Calculated properties

When the formation of the PH2PH⁺/H⁻ ion pair in electron collisions with free P2H4 molecules (parent molecule: diphosphane) is calculated with CCSD(T)//ωB97X-D3(BJ) (remark: not checked against measurements), the 0 K thermochemical threshold energy is 10.46 eV.
We ran DFT-r2SCAN on Sr-Sn co-doped wurtzite GaN with 4.17% Sr and 4.17% Sn on the cation sites (stress-free, Ga44Sr2Sn2N48 SQS supercell, one configuration, monodomain) (remark: not checked against measurements) and found that its second-order elastic constant C11 is 325 GPa, its second-order elastic constant C12 is 126 GPa, its second-order elastic constant C13 is 97 GPa, its second-order elastic constant C33 is 350 GPa and its second-order elastic constant C44 is 87 GPa.